{"compound": "a free-standing (011) film of 8 cation layers cut from monoclinic (P21/c) Hf0.5Zr0.5O2", "system": "Hf and Zr in alternate planes, at +1.5% biaxial strain, bare", "method": "r2SCAN+rVV10", "remark": "not checked against measurements; the k-mesh can miss a band edge", "depth of the valence band maximum below the higher of the two surface vacuum levels [eV]": 6.27, "lower of the two faces' vacuum levels minus the valence band edge energy [eV]": 6.24, "electron affinity χ on the side with the higher vacuum level [eV]": 2.18, "depth of the conduction band minimum below the lower of the two surface vacuum levels [eV]": 2.14, "theoretical band gap (counting any surface states) [eV]": 4.09}